Simulation summary

* C12H14CuF3O2 (space group P-1, #2): r²SCAN+rVV10 shifted to the HSE06 gap refractive index in the long-wavelength limit 1.70, electronic contribution to the dielectric constant 2.88, refractive index at a wavelength of 589 nm 1.74, birefringence Δn at long wavelengths 0.330, optical birefringence at 589 nm 0.392, constringence 21
* Na3Cr2H9 (space group P-3m1, #164): r2SCAN antiferromagnetic ordering temperature 170 K, mean-field critical temperature 343 K, asymptotic Curie temperature -351 K, magnon energy bandwidth 60 meV, maximum spin-wave velocity 19 km/s, lowest spin-wave speed c_min 8.7 km/s
* double perovskite Sr2YIrO6 (space group Fm-3m, #225): r2SCAN main component V_zz of the EFG tensor at Sr 0.00 ×10²¹ V/m², main component V_zz of the EFG tensor at Y 0.00 ×10²¹ V/m², main component V_zz of the EFG tensor at Ir 0.00 ×10²¹ V/m², main component V_zz of the EFG tensor at O 5.66 ×10²¹ V/m², asymmetry parameter of the electric field gradient at O 0.00, absolute value of the nuclear quadrupole coupling constant of oxygen 3.51 MHz
* SrCoB (space group P4/nmm): r²SCAN+rVV10 atomic volume 19.2 Å³ per atom
* Sr2Ni3IrAs4 (space group P-4m2, #115): r2SCAN C11 161 GPa, C12 64.4 GPa, C13 81.6 GPa, C33 172 GPa, C44 65.0 GPa, C66 42.2 GPa
* BiMg2CrO6 (space group Cmcm): r²SCAN+U shifted to the HSE06 gap refractive index in the long-wavelength limit 1.98, electronic contribution to the dielectric constant 3.94, refractive index at a wavelength of 589 nm 2.09, birefringence Δn at long wavelengths 0.080, optical birefringence at 589 nm 0.184, photon energy at which the direct absorption coefficient reaches 1 μm⁻¹ 2.12 eV
* C2H8N4O6Zn (space group P-1, #2): r²SCAN+rVV10 ΔE(VB1–VB2) 0.02 eV
* TlNi2Se2 (space group I4/mmm): r2SCAN absorptive part of the interband relative permittivity at 3 eV 7.8, absorptive part of the interband relative permittivity at 5 eV 3.8
* CoS (space group P6_3/m, #176): r2SCAN calculated E_gap 0.00 eV
* RaSrCo2O6 (space group Amm2, #38): r²SCAN+U shifted to the HSE06 gap calculated blueshift of the absorption onset from the bandgap 0.18 eV, photon energy at which the direct absorption coefficient reaches 10 μm⁻¹ 3.09 eV, direct absorption coefficient at 589 nm 0.00 per μm, maximum theoretical PV efficiency for a 0.5-micrometer-thick absorber (direct absorption only) 6.4 %
* NbVO4 (space group Cmm2, #35): HSE06 calculated E_gap 1.90 eV
* Sr3La4Se8 (space group C2/m): r²SCAN+rVV10 ΔH_f -2.29 eV per atom